Calculated properties

α-cristobalite SiO2(101) surface with 4.9 single silanol groups per nm², band of the symmetric N-C stretch of CH2 bonded to C and N (mixed with the Si-N stretch of N bonded to two C and Si; C-C stretch of CH3 bonded to C; one mode per cell) at the reacting site after the step O-H* + SiMe3(NEt2) → O-SiMe2(NEt2)* + CH4, 1.6 nm² cell by r2SCAN+rVV10 (remark: the product may have lower forms) => average length of the stretching bonds 1.484 Å, Cartesian harmonic force constant k coupling the two atoms along their bond 16.0 eV/Å², contribution of the assigned motion to the band 22 %